Calculated properties

According to PBEsol on rescaled r²SCAN geometries, interstitial O paired with Ta substituting for Cu in copper (Fm-3m, No. 225) (supercell of 108 sites, pair distance 1.91 Å, 4 shared host neighbours, O with 5 neighbouring Cu) (remark: not checked against measurements) has a binding energy E_b (positive values indicate an attractive interaction) of 0.993 eV.